Calculated properties

formula & case & theory & remark & activation barrier from the separately adsorbed reactants [eV] \\
\hline
reaction Ru(CH2CHCHCH2)(PhEt)* + O* → Ru(CH2CHCHCH2)* + cyclo[C(CH2CH3)(O)CHCHCHCHCH]* on Ru(0001) & PhEt: ethylbenzene & RPBE//rev-vdW-DF2 & the path may rise further; only an estimate, as no saddle converged & 1.44 \\
the reaction ZnF* + H* → Zn* + HF* on Rh(111) & - & optB88-vdW//rev-vdW-DF2 & the same calculation in rev-vdW-DF2 missed its lab check; the saddle is only one stage's, and another may be higher; DFT didn't follow the whole path & 0.91 \\
CHCCH* + O* → CHCC* + OH* on Mo(321) & - & r²SCAN+rVV10//rev-vdW-DF2 & the same calculation in rev-vdW-DF2 missed its lab check & 1.44 \\
the reaction CCHCH2CHCCHCH2CO* + O* → CCHCH2CHCCCH2CO* + OH* on Ir(111) & - & optB88-vdW//rev-vdW-DF2 & the same calculation in rev-vdW-DF2 missed its lab check; the barrier may be too low, as DFT didn't follow the whole path & 1.36 \\